Calculated properties

Compound; Case; Theory; Remark; log10(k_rev/s⁻¹) with zero-point energy correction at 125 °C; log10(k_rev/s⁻¹) with zero-point energy correction at 400 °C
O vacancy in the near-interface region of SiO₂ on polar-face 4H-SiC; 3.5 Å into the amorphous SiO2 from interface 1, the Si face, (0001), of 4H-SiC against SiO2, total charge 0, reaction: Si-Si + a free H atom → Si• + H-Si, or a bridge of H; r2SCAN+rVV10 + transition-state theory with a kT/h prefactor; "one path at one site in one model; the products have a lower arrangement; not checked against measurements"; -10.1; -0.5
O vacancy near the interface of SiO₂ on Si₀.₅Ge₀.₅(001) strained to Si; 0.9 Å into the Si0.5Ge0.5 from interface 1, total charge 0, reaction: Si-Si + H2O → Si-OH + H-Si; RPBE + transition-state theory with a kT/h prefactor; "one path at one site in one model; the bonds that change differ from those named; not checked against measurements"; -4.2; 3.0